[PBEsol on HSE06 geometries] hexagonal lanthanum sesquioxide (P-3m1, no. 164), complex of a N substitutional on O and a Zr substitutional on La, charge +3, spin 1/2, on the O site with 4 La at a mean 2.39 Å, about C1 symmetry, nucleus: Zr with 5 O at 2.08 to 2.17 Å and 1 N at 2.25 Å, part of the defect, 2.25 Å from the atom with the most spin (remark: the isotropic part is numerically unsure by about 3 MHz; the isotropic part lacks core polarization): isotropic component of the ⁹¹Zr hyperfine tensor = 0.57 MHz
[HSE06] baddeleyite (zirconium(IV) oxide), Au substitutional on Zr, charge 0, spin 1/2, about C1 symmetry, nucleus: Zr with 7 O at 2.05 to 2.29 Å, 2.12 Å from the atom with the most spin (remark: this charge is never the stable one; the isotropic part is numerically unsure by about 3 MHz; the isotropic part lacks core polarization): isotropic component of the ⁹¹Zr hyperfine tensor = 11.8 MHz
[r²SCAN on HSE06 geometries] HfZrO4 (Pc), La on Hf's site next to W on Hf's site, polar orthorhombic phase, Hf and Zr in alternate (001) planes, charge -1, spin 1, about C1 symmetry, nucleus: Zr with 7 O at 2.01 to 2.34 Å, 3.44 Å from the atom with the most spin (remark: hardly checked against measurements for such a metal; the isotropic part is numerically unsure by about 3 MHz; the isotropic part lacks core polarization; in a test radical the isotropic part was over 25% off the all-electron value): isotropic component of the ⁹¹Zr hyperfine tensor = -3.97 MHz
[PBEsol on HSE06 geometries] zirconium(IV) silicate (ZrSiO4) (I4_1/amd, no. 141), complex of a F substitutional on O and a F substitutional on O, charge +1, spin 1/2, about C2 symmetry, nucleus: Zr with 6 O at 2.14 to 2.33 Å and 2 F at 2.32 Å, with the most spin (remark: hardly checked against measurements for such a metal; this charge is never the stable one; much of the isotropic part may be the PAW potential's error; the isotropic part is numerically unsure by about 3 MHz; the orbital term is left out, and may be large; the isotropic part lacks core polarization): isotropic component of the ⁹¹Zr hyperfine tensor = 107 MHz
[r²SCAN on HSE06 geometries] alpha-quartz silicon(IV) oxide (P3_221, no. 154), complex of a Ga substitutional on Si and a Zr substitutional on Si, charge 0, spin 1/2, about C1 symmetry, nucleus: Zr with 4 O at 1.90 to 2.05 Å, part of the defect, 2.05 Å from the atom with the most spin (remark: HSE06, which gave the structure, may spread the hole too far; the isotropic part is numerically unsure by about 3 MHz; the isotropic part lacks core polarization; in a test radical the isotropic part was over 25% off the all-electron value): isotropic component of the ⁹¹Zr hyperfine tensor = 13.2 MHz